Computed values

| Compound | System | Theory | Remark | s-orbital spin population in the atom's PAW sphere [electrons] | p component of the local spin magnetization in the PAW sphere [electrons] | l = 2 spin population in the atom's PAW augmentation sphere [electrons] |
|---|---|---|---|---|---|---|
| amorphous InGaZnO4 of low density (4.75 g/cm³) | In atom (neighbours O at 2.05, 2.13 and 2.16 Å; nearest metal Zn at 3.02 Å; 2.11 Å from the defect) with the most spin in its sphere at an O vacancy (charge +1; the missing O was bonded to 2 In and 1 Zn; nearest metals In at 2.1 Å, Zn at 2.4 Å, Zn at 2.8 Å, Zn at 3.7 Å and Ga at 4.0 Å) | LAK on r2SCAN geometries | a learned potential made the glass; this form is never the stable one in HSE06 | 0.221 | 0.095 | -0.011 |